Ba substituting for Y (site 1 of 2) in cubic Y2O3 (Ia-3) (1 in 16) was studied in HSE06, where its theoretical largest gap near EF equals 5.271 eV, its theoretical energy of the lowest unoccupied state relative to the highest occupied state equals 0.000 eV, its total spin magnetic moment of the cell equals 1 μ_B and its maximum spin magnetic moment on a single atom equals 0.094 μ_B. Measurements on undoped Y2O3 (Ia-3) find a band gap of 5.6 eV (approximate).
half-Heusler ZrPdGe (F-43m) was studied in LAK (remark: doubtful: it includes the strain energy of another functional's geometry), where its heat of formation equals -0.71 eV per atom.
Within rVV10, the (100) face of YbGa2Al2 (I4/mmm) (4.1 Å thick film) (remark: doubtful) is found to have a density of states within about 0.2 eV of the Fermi energy of 0.501 states/eV per atom.
Within HSE06, the (100) surface of Pt4Ni3Sn (I4/mmm) (7.8 Å film) (remark: doubtful: the cells may be in different spin or electronic states, so their differences needn't come from the stated change) is found to have a total magnetic moment per atom of 0.52 μB per atom.
Ba2Au5Ag5 (Pmmm) was studied in r2SCAN-L, where its density of states within about 0.4 eV of the Fermi energy equals 0.384 states/eV per atom.
Substitutional Sb on the Te site in Cs2TeI4 (I4/mmm) (1 in every 4 substituted) was studied in HSE06, where its theoretical largest gap near EF equals 1.882 eV, its theoretical energy of the lowest unoccupied state relative to the highest occupied state equals 1.882 eV, its total spin magnetic moment of the cell equals 1 μ_B and its maximum spin magnetic moment on a single atom equals 0.566 μ_B.
Within rev-vdW-DF2, Li2PdI6 (P-31m) is found to have a lowest optical-branch frequency at the BZ center (negative for an imaginary mode) of 40.57 1/cm.
Within r2SCAN50, wurtzite CdSe is found to have a theoretical largest gap near EF of 3.972 eV and a theoretical energy of the lowest unoccupied state relative to the highest occupied state of 3.972 eV. Measurements on it find a band gap of 1.8 eV (0 K).
Within r2SCAN, ordered Zr2.5Ti0.5Zn2 (P4/mmm) is found to have a unit-cell parameter a of 3.295 Å and a c-axis length of 17.34 Å.
Within N12-SX, the (010) face of CuBSe2 (Pna21) (7.3 Å thick film) is found to have an E_vac − E_VBM of 5.58 eV.
Within optB88-vdW, a sheet of VSe2 (P-6m2) (4 layers) is found to have a density of states within about 0.2 eV of the Fermi energy of 0.370 states/eV per atom, a degree of spin polarisation around EF of -61.13 % and a maximum spin magnetic moment on a single atom of 1.002 μ_B.
Within PBEsol, TlAgSnFCl5 (Imm2) is found to have a heat of formation of -1.06 eV per atom.
Pt2Si3 (P63/mmc) was studied in vdW-DF-cx, where its density of states within about 0.4 eV of the Fermi energy equals 0.285 states/eV per atom.
Within r2SCAN, the (010) face of SrHOI (Pnma) (4.2 Å thick film) is found to have an E_vac − E_VBM of 6.36 eV.
Within MACE-MPA-0 (machine-learned potential), a neutral vacant S site in Li2MgGeS4 (I-4) (32-atom cell, μi = μi(pure element)) is found to have an E_form of 2.40 eV.
The (110) surface of MnRh2Ga (Fm-3m) (6.3 Å film) was studied in r2SCAN+rVV10, where its density of states within about 0.2 eV of the Fermi energy equals 0.610 states/eV per atom and its maximum spin magnetic moment on a single atom equals 4.205 μ_B.